With r2SCAN+rVV10, we obtain for K5AuP2 (P63/mmc) a density of 2.98 g/cm³, an energy above competing phases of -20 meV/atom and a cohesive energy of 2.43 eV/atom.
Calculations on half-Heusler ZrIrSb with DFT-r2SCAN yield a volume of 21.1 Å³/atom.
Calculations on Bi2WBr2 (I4/mmm) with DFT-PBE yield a net moment of 0.00 μB/atom.
Calculations on Ti2BS (P-3m1) with DFT-PBE yield a bulk modulus of 140 GPa.
Calculations on monoclinic double perovskite Sr2CrSbO6 (C2/m) with spin-polarised G0W0@r2SCAN yield a margin from the conduction edge up to the lowest empty d level by G0W0 from r2SCAN of 0.00 eV.
With DFT-r2SCAN, we obtain for CsReF5 (C2/m) a density of 5.58 g/cm³, an energy above competing phases of 50 meV/atom and a cohesive energy of 4.37 eV/atom.
Calculations on LiAgGa2Te4 (I-4) with r2SCAN+rVV10 yield a volume of 29.8 Å³/atom.
Calculations on K8Ge3V13O40 (P1) with r2SCAN+U yield a density of 3.31 g/cm³ and an energy above competing phases of 33 meV/atom.
Calculations on Cu3SiBS5 (P1) with r2SCAN+rVV10 yield a net moment of 0.00 μB/atom.
With r2SCAN+U+rVV10, we obtain for CuNiBr4 (Pc) a density of 5.12 g/cm³.
With r2SCAN+rVV10, we obtain for AgAu2SI (P4/nmm) a theoretical band gap of 0.54 eV.
Calculations on Ta3Pd2Si3 (Cmcm) with DFT-PBE yield an energy of formation of -0.56 eV/atom.
Calculations on K2PdO2 (Immm) with DFT-r2SCAN yield an energy of formation of -1.19 eV/atom.
Calculations on ordered CsTa0.5Nb0.5Te3 (Fm-3m) with DFT-r2SCAN yield a shear modulus of 22 GPa and a Young's modulus of 58 GPa.
Calculations on Rb2BaC4 (P-3m1) with DFT-r2SCAN yield a volume of 26.8 Å³/atom.
With DFT-PBEsol, we obtain for Na2BeC4 (I-42d) a net moment of 0.00 μB/atom.